{"compound": "NaAsTe2", "space_group": "C2/c", "method": "r2SCAN+rVV10", "K_0 [GPa]": 21}
{"compound": "Sc6Te2Se(310)", "space_group": "C2/m", "method": "DFT-r2SCAN", "surface formation energy [J/m^2]": 0.83}
{"compound": "Mn2Co3Al", "space_group": "P-3m1", "method": "DFT-r2SCAN", "formation energy from the elements [eV/atom]": -0.27}
{"compound": "RaF2 (radium difluoride)", "space_group": "Fm-3m", "method": "DFT-HSE06", "calculated E_gap [eV]": 7.90}